| Formula | Symmetry | Method | Calculated band gap [eV] |
|---|---|---|---|
| orthorhombic FeTaO4 | F222 | AM05 | 0.99 |
| tetragonal KNa2AsO4 | I-42m | DFT (r2SCAN) | 4.36 |
| orthorhombic Al3GaP3As | Pmm2 | r2SCAN+D3(BJ)-ATM | 1.70 |
| V2Ga | I4/mmm | DFT-LDA | 0.00 |